{"formula": "amorphous SiO2 surface with an OH density of 4.1 nm⁻²", "case": "reaction [C2H3O2]* + MoO2Cl2 → Cl* + [C2H3O2]MoO2Cl at a full inhibitor layer of acetic acid (bound by AcOH + OH* → C2H3O2* + H2O; 3.4 per nm²), 1.45 nm² cell, gas at 10 Pa", "xc": "transition-state theory on rev-vdW-DF2//r2SCAN+rVV10", "remark": "not checked against measurements; a higher saddle may lie on the way; an unconfirmed saddle; one patch of a glass that a learned potential made; the slab has a lower form; with estimated vibrations", "log10 of the rate constant of the reaction from the adsorbed state in s⁻¹ (400 °C)": 1.7}
{"formula": "amorphous HfO2 surface with an OH density of 6.7 nm⁻²", "case": "reaction APTES → Si(OEt)2(C3H8N)* + OEt* (with further changes of bonds; APTES = (3-aminopropyl)triethoxysilane), 1.19 nm² cell, gas at 10 Pa", "xc": "transition-state theory on optB88-vdW//r2SCAN+rVV10", "remark": "r2SCAN+rVV10 missed its lab check on sticking probabilities; a lower path may exist; one patch of a glass that a learned potential made", "log10 of the rate constant of the reaction from the adsorbed state in s⁻¹ (250 °C)": 2.5}
{"formula": "amorphous Ta2O5 surface with an OH density of 4.7 nm⁻²", "case": "reaction O-H* + MoO2Cl2 → O-MoOCl2(OH)* at a full inhibitor layer of bis(dimethylamino)dimethylsilane (bound by SiMe2(NMe2)2 + H* → SiC4H12N* + C2H7N; 3.1 per nm²), less one molecule per cell,, 1.27 nm² cell, gas at 10 Pa", "xc": "transition-state theory on optB88-vdW//r2SCAN+rVV10", "remark": "not checked against measurements; one patch of a glass that a learned potential made; other bonds change too; the slab has a lower form; with estimated vibrations", "log10 of the rate constant of the reaction from the adsorbed state in s⁻¹ (400 °C)": 7.4}
{"formula": "bare (0001) face of cobalt", "case": "reaction Ru(tmm)(CO)3 → Ru(tmm)(CO)2* + CO* (Ru(tmm)(CO)3 = tricarbonyl(trimethylenemethane)ruthenium) at a full inhibitor layer of butanethiol (bound by BuSH → C4H9S* + ½ H2; 6.1 per nm²), 1.47 nm² cell, gas at 10 Pa", "xc": "transition-state theory on rev-vdW-DF2//r2SCAN+rVV10", "remark": "not checked against measurements; from a constrained structure, not a true saddle; other bonds change too; the inhibitors move aside, over an unknown barrier; the top may be a constrained point on the way into the layer; with estimated vibrations", "log10 of the rate constant of the reaction from the adsorbed state in s⁻¹ (250 °C)": -52.9}